Calculated properties

LuPt (Pnma)
functional: r2SCAN meta-GGA
heat of formation: -1.38 eV/atom
measured: formation enthalpy -236.8 kJ/mol (298 K, high temperature calorimetry)

ilmenite-type CdGeO3
functional: r2SCAN meta-GGA
theoretical density: 6.83 g cm⁻³
formation energy with respect to competing phases: 12 meV/atom
cohesive energy Ec: 4.33 eV/atom
measured: CdGeO3 (diopside type, C2/c): density 5.7 g/cm³ (direct density measurement)

TaMnP(013) (Pnma)
functional: r2SCAN meta-GGA
surface formation energy: 2.07 J m⁻²

Fe7Co2 (P-3m1)
functional: r2SCAN meta-GGA
compression modulus: 195 GPa